Computed values

| Compound | Space group | Case | Functional | ΔE_f [eV per atom] | experiment |
|---|---|---|---|---|---|
| Sr2RhGa | R3m | - | r²SCAN+rVV10 | -0.5 | - |
| Y4GaN5 | P1 | - | r²SCAN | -1.5 | - |
| BaZn4O5 | P1 | no spin | r²SCAN | -1.8 | - |
| monoclinic Ba₅GeN₂ | P2₁/m | - | r²SCAN | -0.6 | - |
| RuSiO4 | Pmma | - | r²SCAN | -1.9 | - |
| orthorhombic Li₅PS₄Cl₂ | Amm2 | - | r²SCAN | -1.4 | - |
| GeF4 | I-43m | - | r²SCAN | -2.5 | - |
| triclinic Mo₂ZnO₇ | P1 | - | r²SCAN | -2.0 | - |
| orthorhombic TiInF₄ | Pnma | - | r²SCAN+U | -3.1 | - |
| orthorhombic V₃SrNSe₄ | Pmmn | - | r²SCAN+rVV10 | -1.3 | - |
| Mg2Al2O5 | P-1 | - | r²SCAN | -3.2 | - |
| triclinic Al₂Ba₂Te₅ | P1 | - | r²SCAN | -1.2 | - |
| LuCo2Tl | Pmma | - | GGA-PBEsol | -0.1 | - |
| tetragonal Mo₄B | P4₂/mnm | - | r²SCAN | -0.1 | - |
| tetragonal FeCaN₂ | I4̄2d | - | r²SCAN | -0.6 | - |
| FeP3N6 | Fdd2 | - | r²SCAN+rVV10 | -0.4 | - |
| FeI | F-43m | - | r²SCAN+U+rVV10 | 0.1 | - |
| rhombohedral IrCa₃LiO₆ | R3̄c | - | r²SCAN | -2.4 | - |
| rhombohedral Co₅TeO₈ | R3̄m | - | r²SCAN+U+rVV10 | -1.3 | - |
| trigonal Bi₃InMnSc | P3m1 | - | r²SCAN+rVV10 | -0.3 | - |
| tetragonal In₂Sc₃N₅ | I4/mmm | - | r²SCAN | -1.3 | - |
| tetragonal Ti₂PtO₆ | P4₂/mnm | - | r²SCAN | -2.4 | - |
| monoclinic MoCuTe₂S₆ | Pm | - | r²SCAN+rVV10 | -0.3 | - |
| monoclinic Zn₃O₅C | C2 | - | r²SCAN+rVV10 | -1.4 | - |
| rhombohedral HgMgSeS | R3m | - | r²SCAN+rVV10 | -0.9 | - |
| rhombohedral Mn₃ScP₃ | R3m | - | r²SCAN+rVV10 | -0.8 | - |
| rhombohedral MgGeO₃ (magnesium metagermanate) | R3̄c | - | r²SCAN | -2.1 | MgGeO3 (phase not stated): formation enthalpy = -1208.3 kJ/mol (298 K) |
| orthorhombic Sn₂PtMg | Cmce | - | r²SCAN | -0.4 | - |
| InGaSe | P21/m | - | r²SCAN+rVV10 | -0.4 | - |
| monoclinic InCu₅Te₄ | Pm | - | r²SCAN+rVV10 | -0.1 | - |
| TaMn | P4/nmm | - | r²SCAN | 0.0 | - |
| Ni2ZrRuCl12 | P2/c | - | r²SCAN+U+rVV10 | -1.2 | - |